| Crystal | System | Method | Remark | Result |
|---|---|---|---|---|
| an O vacancy in amorphous InGaZnO4 (cooled at 3 K/ps) | 168-atom sample no. 8, Fermi level at the conduction band minimum, against ½O2 | r2SCAN | a learned potential made the glass; not checked against measurements; corrected for the glass's own relaxation | formation energy at the most stable site (charge +2) 1.94 eV |
| sublimation Zn2(C7H16NO)2(Et)2(s) → Zn2(C7H16NO)2(Et)2(g) (C7H16NO has SMILES CN(C)CCC(C)(C)[O-]) | P21/c molecular crystal with 2 formula units in the primitive unit cell | rev-vdW-DF2 | this method missed its lab check on differences between like compounds; this functional's sublimation energies depend on the pseudopotentials | static sublimation energy (no vibrations) 129.7 kJ/mol; sublimation enthalpy at 298 K 126.1 kJ/mol; energy to separate the crystal into unrelaxed molecules 132.7 kJ/mol; energy change of a free molecule on relaxing from its shape in the crystal -3.0 kJ/mol |